{"compound": "KMg₆P₇O₂₄", "space_group": "P2₁/m", "method": "r2SCAN meta-GGA", "energy separation between the two highest valence bands [eV]": 0.00}
{"compound": "SnSrF₆", "space_group": "R-3", "method": "r2SCAN meta-GGA", "energy separation between the two highest valence bands [eV]": 0.00}
{"compound": "Ti3O5(SeO3)", "space_group": "P1", "method": "r2SCAN meta-GGA", "energy separation between the two highest valence bands [eV]": 0.23}
{"compound": "X2-scandium oxyorthosilicate", "method": "r2SCAN meta-GGA", "energy separation between the two highest valence bands [eV]": 0.06}
{"compound": "Nb₂OF₈", "space_group": "P2/c", "method": "r2SCAN+rVV10", "energy separation between the two highest valence bands [eV]": 0.00}
{"compound": "PtFr₂Se₂", "space_group": "Immm", "method": "r2SCAN+rVV10", "energy separation between the two highest valence bands [eV]": 0.85}
{"compound": "RbPtIrO6", "space_group": "P312", "method": "r2SCAN meta-GGA", "energy separation between the two highest valence bands [eV]": 0.19}
{"compound": "Cs2SeO3", "space_group": "P-3m1", "method": "r2SCAN meta-GGA", "energy separation between the two highest valence bands [eV]": 0.00}
{"compound": "KFr₂I₃", "space_group": "P-3m1", "method": "r2SCAN+rVV10", "energy separation between the two highest valence bands [eV]": 0.00}
{"compound": "HfGeSe₆", "space_group": "C2/m", "method": "r2SCAN+rVV10", "energy separation between the two highest valence bands [eV]": 0.31}
{"compound": "ScPb₂NaO₆", "space_group": "R3", "method": "r2SCAN meta-GGA", "energy separation between the two highest valence bands [eV]": 0.00}
{"compound": "CdK₂Cl₃F", "space_group": "Immm", "method": "r2SCAN+rVV10", "energy separation between the two highest valence bands [eV]": 0.08}